At the hybrid DFT (HSE06) level, N on O's site in amorphous InGaZnO4 (at an O site originally bonded to Ga at 1.90 Å, Zn at 2.13 Å, In at 2.18 Å, In at 2.25 Å) (remark: a learned potential made the glass; not checked against measurements, and a related check on crystals missed; a single hole may be bound too weakly; one site in one model) shows an effective correlation energy U of -0.05 eV.
At the hybrid DFT (HSE06) level, a C vacancy near the interface of SiO2 on 4H-SiC(11-20) (on the 4H-SiC side, 6.8 Å from interface 2, site with 4 Si nearest neighbors) (remark: one site in one model; this method missed its lab check) shows a spacing of the (q/q−1) and (q+1/q) charge transition levels, U_eff = ε(q/q−1) − ε(q+1/q), at q = +1 of 0.05 eV, a spacing of the (q/q−1) and (q+1/q) charge transition levels, U_eff = ε(q/q−1) − ε(q+1/q), at q = 0 of 1.19 eV and a spacing of the (q/q−1) and (q+1/q) charge transition levels, U_eff = ε(q/q−1) − ε(q+1/q), at q = -1 of -0.09 eV.
At the hybrid DFT (HSE06) level, an ordinary bond between two Si atoms near the SiO2/Si(001) boundary in model 3 (1.6 Å into the Si from interface 1, at a site bonded to 1 O + 3 Si) (remark: one site in one model; this method missed its lab check) shows a spacing of the (q/q−1) and (q+1/q) charge transition levels, U_eff = ε(q/q−1) − ε(q+1/q), at q = +1 of -0.88 eV.
According to DFT (r2SCAN), amorphous indium gallium oxide (In:Ga = 1:5 in atomic ratio) with interstitial oxygen (at a site where it rests at charge 0 as a peroxide ion, with O bonded to Ga at 1.96 Å, Ga at 1.98 Å, and O bonded to In at 2.06 Å, In at 2.26 Å) (remark: a learned potential made the glass; not checked against measurements, and a related check on crystals missed; a single hole may be bound too weakly; one site in one model) has an effective correlation energy U of -0.37 eV.
According to TASK, interstitial H near the interface of amorphous SiO2 on amorphous InGaZnO4 (model 2) (3.5 Å into the amorphous InGaZnO4 from interface 2, bonded to 1 O at charge +1, bonded to 1 Ga + 1 In at charge -1) (remark: one site in one model; not converged with the cell's size; a charge may be bound only by the small cell; its depth differs with its charge; the same calculation in HSE06 missed its lab check) has a spacing of the (q/q−1) and (q+1/q) charge transition levels, U_eff = ε(q/q−1) − ε(q+1/q), at q = 0 of -5.66 eV.
At the hybrid DFT (HSE06) level, an interstitial O2 molecule in amorphous In-Ga-Zn oxide (In:Ga:Zn = 1:3:6) (at a site beside a void where it rests at charge 0 as a triplet O2 molecule, with O bonded to no metal, and O bonded to Zn at 2.43 Å) (remark: a learned potential made the glass; not checked against measurements, and a related check on crystals missed; one site in one model) shows an effective correlation energy U of 0.18 eV.
According to hybrid DFT (HSE06), missing O atom near the interface of amorphous Hf0.5Zr0.5O2 with amorphous SiO2 (z = 2.7 Å into a-Hf0.5Zr0.5O2 (z = 0 at interface 1), bonding neighbors: 2 Hf, 1 Zr) (remark: one site in one model; includes a wider rearrangement of the stack; not converged with the cell's size; a lower structure may be missing; this method missed its lab check) has a spacing of the (q/q−1) and (q+1/q) charge transition levels, U_eff = ε(q/q−1) − ε(q+1/q), at q = +1 of -0.41 eV.
At the hybrid DFT (HSE06) level, interstitial O near the interface of amorphous Al2O3 on bixbyite In2O3(001) (1.9 Å into the amorphous Al2O3 from interface 2, bonded to 2 Al + 1 In at charge +2, bonded to 4 Al at charge -2) (remark: one site in one model; the defect moves or rebonds away from this site; its depth differs with its charge; a lower state of another sort isn't counted; this method missed its lab check) shows a spacing of the (q/q−1) and (q+1/q) charge transition levels, U_eff = ε(q/q−1) − ε(q+1/q), at q = +1 of 0.58 eV.
At the DFT (r2SCAN) level, an O vacancy near the interface of Hf0.5Zr0.5O2/SiO2 on Si(001) (2.2 Å into the amorphous SiO2 from interface 1, the upper (001) face of Si against SiO2, at a site bonded to 2 Si) (remark: one site in one model; not converged with the cell's size; the same calculation in HSE06 missed its lab check) shows a spacing of the (q/q−1) and (q+1/q) charge transition levels, U_eff = ε(q/q−1) − ε(q+1/q), at q = +1 of 0.21 eV.
According to hybrid DFT (HSE06), interstitial O in amorphous In-Ga-Zn-O with an In:Ga:Zn atomic ratio of 3:1:1 (at a site where it rests at charge 0 as a peroxide ion, with O bonded to Zn at 1.96 Å, In at 2.22 Å, In at 2.26 Å, and O bonded to Ga at 2.03 Å, Zn at 2.05 Å, In at 2.59 Å) (remark: a learned potential made the glass; not checked against measurements, and a related check on crystals missed; a single hole may be bound too weakly; one site in one model; a lower form of another sort isn't counted) has an effective correlation energy U of -0.63 eV.
At the HSE06 (relaxed in HSE06) level, the O-site N dopant in amorphous InGaZnO (In/Ga/Zn = 4/1/1) (O site, original bond lengths Ga–O 1.98 Å, Zn–O 2.05 Å, In–O 2.11 and 2.21 Å) (remark: a learned potential made the glass; not checked against measurements, and a related check on crystals missed; one site in one model; may include the glass's own relaxation; includes a lasting rearrangement of the glass) shows an effective correlation energy U of -0.95 eV.
According to HISS, a missing N atom near the SiO2-on-Si3N4 interface (interface 2, depth 5.0 Å into a-Si3N4, 3 silicon neighbors) (remark: one site in one model; not converged with the cell's size; the same calculation in HSE06 missed its lab check) has a spacing of the (q/q−1) and (q+1/q) charge transition levels, U_eff = ε(q/q−1) − ε(q+1/q), at q = -1 of 3.49 eV and a spacing of the (q/q−1) and (q+1/q) charge transition levels, U_eff = ε(q/q−1) − ε(q+1/q), at q = -2 of 0.49 eV.
According to HISS, the O-site N dopant in amorphous InGaZnO (In/Ga/Zn = 1/2/1) (O site whose first coordination shell was Ga, Ga, Zn and In at 1.95, 1.98, 2.03 and 2.16 Å, respectively) (remark: a learned potential made the glass; not checked against measurements, and a related check on crystals missed; a single hole may be bound too weakly; one site in one model) has an effective correlation energy U of -1.03 eV.
At the hybrid DFT (HSE06) level, Si dangling bond back-bonded to two Si and one O near the interface of the HfO2/SiO2/Si(001) stack (0.5 Å deep in Si, interface 4, bottom Si(001)/SiO2 interface) (remark: one site in one model; this method failed its lab check) shows a spacing of the (q/q−1) and (q+1/q) charge transition levels, U_eff = ε(q/q−1) − ε(q+1/q), at q = 0 of 0.85 eV.
According to DFT (r2SCAN), interstitial H near the a-Al2O3/a-InGa3Zn2O8 interface (2.4 Å from interface 2 in a-Al2O3, bonded to 1 O for q = +1 and to 2 Al for q = -1) (remark: one site in one model; the same calculation in HSE06 missed its lab check) has a spacing of the (q/q−1) and (q+1/q) charge transition levels, U_eff = ε(q/q−1) − ε(q+1/q), at q = 0 of -3.16 eV.
According to hybrid DFT (HSE06), interstitial H near the interface of amorphous Al2O3 on amorphous InGaZn4O7 (1.2 Å into the amorphous InGaZn4O7 from interface 1, bonded to 1 O at charge +1, bonded to 1 In at charge -1) (remark: one site in one model; its depth differs with its charge; this method missed its lab check) has a spacing of the (q/q−1) and (q+1/q) charge transition levels, U_eff = ε(q/q−1) − ε(q+1/q), at q = 0 of -3.43 eV.
According to DFT (r2SCAN), interstitial H near the a-HfO2/a-Al2O3 interface (0.8 Å from interface 2 in a-Al2O3, bonded to 1 O for q = +1 and to 2 Hf for q = -1) (remark: one site in one model; the H stays a proton, with its electrons on the stack's own atoms; not converged with the cell's size; a charge may be bound only by the small cell; its depth differs with its charge; the same calculation in HSE06 missed its lab check) has a spacing of the (q/q−1) and (q+1/q) charge transition levels, U_eff = ε(q/q−1) − ε(q+1/q), at q = 0 of -3.15 eV.
At the HISS level, a substitutional nitrogen impurity (N_O) in an amorphous oxide of Ga and Zn in the atomic ratio 1:2 (at an O site with original bond lengths of 1.86 and 1.87 Å (Ga–O) and 2.00 Å (Zn–O)) (remark: a learned potential made the glass; not checked against measurements, and a related check on crystals missed; a single hole may be bound too weakly; one site in one model) shows an effective correlation energy U of 0.11 eV.
At the DFT (r2SCAN) level, N on O's site in amorphous In-Ga-Zn oxide (In:Ga:Zn = 1:1:4) (at an O site originally bonded to Ga at 1.82 Å, Zn at 1.90 Å, Zn at 1.94 Å) (remark: a learned potential made the glass; not checked against measurements, and a related check on crystals missed; a single hole may be bound too weakly; one site in one model) shows an effective correlation energy U of 0.63 eV.
According to HISS, (O2)_i in amorphous In–Ga–Zn–O (In:Ga:Zn = 2:1:3) (at a site beside a void where it rests at charge 0 as a triplet O2 molecule, with O bonded to Zn at 2.29 Å, and O bonded to In at 2.55 Å) (remark: a learned potential made the glass; not checked against measurements, and a related check on crystals missed; one site in one model; includes a lasting rearrangement of the glass) has an effective correlation energy U of 0.06 eV.
At the DFT (r2SCAN) level, an N vacancy near the interface of Al2O3 on GaN(0001) (6.2 Å into the GaN from interface 2, the N face, (000-1), of GaN against Al2O3, at a site bonded to 4 Ga) (remark: one site in one model; the same calculation in HSE06 missed its lab check) shows a spacing of the (q/q−1) and (q+1/q) charge transition levels, U_eff = ε(q/q−1) − ε(q+1/q), at q = +2 of -0.02 eV, a spacing of the (q/q−1) and (q+1/q) charge transition levels, U_eff = ε(q/q−1) − ε(q+1/q), at q = +1 of 2.51 eV and a spacing of the (q/q−1) and (q+1/q) charge transition levels, U_eff = ε(q/q−1) − ε(q+1/q), at q = 0 of 0.18 eV.
At the HISS level, interstitial O near the a-Al2O3/a-InGaZnO4 interface (distance to interface 1 = 0.5 Å, in a-InGaZnO4, CN(O) = 1 at q = +2, CN(Ga) = 2 and CN(Zn) = 1 at q = -2) (remark: one site in one model; includes a wider rearrangement of the stack; the defect moves or rebonds away from this site; not converged with the cell's size; the same calculation in HSE06 missed its lab check) shows a spacing of the (q/q−1) and (q+1/q) charge transition levels, U_eff = ε(q/q−1) − ε(q+1/q), at q = -1 of -0.90 eV.
At the DD-PBE0 level, the O-site N dopant in amorphous InGaZnO (In/Ga/Zn = 10/1/1) (site: O, original bonds: O–In 2.09 Å, O–In 2.15 Å, O–In 2.18 Å) (remark: a learned potential made the glass; not checked against measurements, and a related check on crystals missed; a single hole may be bound too weakly; one site in one model) shows an effective correlation energy U of 0.37 eV.
According to hybrid DFT (HSE06), the O-site N dopant in amorphous InGaZnO (In/Ga/Zn = 2/3/1) (at an O site with original Ga–O bonds of 1.86 and 2.06 Å and In–O bonds of 2.20 and 2.23 Å) (remark: a learned potential made the glass; not checked against measurements, and a related check on crystals missed; a single hole may be bound too weakly; one site in one model) has an effective correlation energy U of -0.61 eV.